DFT results

r2SCAN + a Boltzmann size-effect model predicts that NiAs-type PtBi [P63/mmc] ((11-20) top surface, current in that plane and perpendicular to [0001], single crystal with fully diffuse surfaces) (remark: not checked against measurements; its bulk resistivity comes from a calculation that missed its lab check) has a square-wire resistivity at 295 K (5 nm wide) of 28.4 μΩ cm, a square-wire resistivity at 295 K (10 nm wide) of 19.4 μΩ cm and a square-wire resistivity at 295 K (20 nm wide) of 14.8 μΩ cm.
RPBE + a Boltzmann size-effect model predicts that ScRuSi [Pnma] (averaged over orientations, single crystal with fully diffuse surfaces) (remark: not checked against measurements; its bulk resistivity comes from a calculation that missed its lab check) has a square-wire resistivity at 295 K (5 nm wide) of 118 μΩ cm, a square-wire resistivity at 295 K (10 nm wide) of 101 μΩ cm, a square-wire resistivity at 295 K (20 nm wide) of 93.5 μΩ cm and a square-wire resistivity at 295 K (50 nm wide) of 89.1 μΩ cm.
RPBE + a Boltzmann size-effect model predicts that A15 trimolybdenum silicide (averaged over orientations, single crystal with fully diffuse surfaces) (remark: not checked against measurements; its bulk resistivity comes from a calculation that missed its lab check) has a square-wire resistivity at 295 K (5 nm wide) of 33.1 μΩ cm, a square-wire resistivity at 295 K (10 nm wide) of 23.4 μΩ cm, a square-wire resistivity at 295 K (20 nm wide) of 18.6 μΩ cm and a square-wire resistivity at 295 K (50 nm wide) of 15.9 μΩ cm.
r2SCAN + a Boltzmann size-effect model predicts that NiAs-type IrSn [P63/mmc] ((0001) top surface, current along [11-20], single crystal with fully diffuse surfaces) (remark: not checked against measurements; its bulk resistivity comes from a calculation that missed its lab check) has a square-wire resistivity at 295 K (5 nm wide) of 29.5 μΩ cm, a square-wire resistivity at 295 K (10 nm wide) of 18.5 μΩ cm and a square-wire resistivity at 295 K (20 nm wide) of 13.0 μΩ cm.
r2SCAN with spin–orbit coupling + a Boltzmann size-effect model gives cubic Laves phase Al2Lu [Fd-3m] (averaged over orientations, single crystal with fully diffuse surfaces) (remark: not checked against measurements; its bulk resistivity comes from a calculation that missed its lab check) a square-wire resistivity at 295 K (5 nm wide) of 50.4 μΩ cm, a square-wire resistivity at 295 K (10 nm wide) of 35.5 μΩ cm, a square-wire resistivity at 295 K (20 nm wide) of 27.9 μΩ cm and a square-wire resistivity at 295 K (50 nm wide) of 23.6 μΩ cm.
r2SCAN + a Boltzmann size-effect model gives Li2PtGa [F-43m] ((111) top surface, current in that plane and perpendicular to [10-1], single crystal with fully diffuse surfaces) (remark: not checked against measurements; its bulk resistivity comes from a calculation that missed its lab check) a square-wire resistivity at 295 K (5 nm wide) of 24.9 μΩ cm, a square-wire resistivity at 295 K (10 nm wide) of 16.5 μΩ cm and a square-wire resistivity at 295 K (20 nm wide) of 12.3 μΩ cm.
r2SCAN + a Boltzmann size-effect model predicts that Heusler LiRhGa2 ((110) top surface, current along [1-10], single crystal with fully diffuse surfaces) (remark: not checked against measurements; its bulk resistivity comes from a calculation that missed its lab check) has a square-wire resistivity at 295 K (5 nm wide) of 32.6 μΩ cm, a square-wire resistivity at 295 K (10 nm wide) of 24.0 μΩ cm and a square-wire resistivity at 295 K (20 nm wide) of 20.0 μΩ cm.
r2SCAN + a Boltzmann size-effect model gives molybdenum ((110) top surface, current in that plane and perpendicular to [1-11], single crystal with fully diffuse surfaces) (remark: not checked against measurements) a square-wire resistivity at 295 K (5 nm wide) of 17.4 μΩ cm, a square-wire resistivity at 295 K (10 nm wide) of 11.3 μΩ cm and a square-wire resistivity at 295 K (20 nm wide) of 8.23 μΩ cm.
r2SCAN + a Boltzmann size-effect model predicts that CsCl-type MgAu (averaged over orientations, single crystal with fully diffuse surfaces) (remark: not checked against measurements; its bulk resistivity comes from a calculation that missed its lab check) has a square-wire resistivity at 295 K (5 nm wide) of 23.4 μΩ cm, a square-wire resistivity at 295 K (10 nm wide) of 14.5 μΩ cm, a square-wire resistivity at 295 K (20 nm wide) of 9.99 μΩ cm and a square-wire resistivity at 295 K (50 nm wide) of 7.32 μΩ cm.
r2SCAN + a Boltzmann size-effect model gives PdBi [P63/mmc] ((10-10) top surface, current in that plane and perpendicular to [-12-10], single crystal with fully diffuse surfaces) (remark: not checked against measurements; its bulk resistivity comes from a calculation that missed its lab check) a square-wire resistivity at 295 K (5 nm wide) of 43.1 μΩ cm, a square-wire resistivity at 295 K (10 nm wide) of 27.8 μΩ cm and a square-wire resistivity at 295 K (20 nm wide) of 19.8 μΩ cm.
r2SCAN + a Boltzmann size-effect model gives 4H-elemental silver ((10-10) top surface, current in that plane and perpendicular to [-12-10], single crystal with fully diffuse surfaces) (remark: not checked against measurements) a square-wire resistivity at 295 K (5 nm wide) of 24.1 μΩ cm, a square-wire resistivity at 295 K (10 nm wide) of 12.8 μΩ cm and a square-wire resistivity at 295 K (20 nm wide) of 7.13 μΩ cm.
r2SCAN + a Boltzmann size-effect model gives ScCu2 [I4/mmm] ((001) top surface, current in that plane and perpendicular to [100], single crystal with fully diffuse surfaces) (remark: not checked against measurements; its bulk resistivity comes from a calculation that missed its lab check) a square-wire resistivity at 295 K (5 nm wide) of 30.2 μΩ cm, a square-wire resistivity at 295 K (10 nm wide) of 21.0 μΩ cm and a square-wire resistivity at 295 K (20 nm wide) of 16.3 μΩ cm.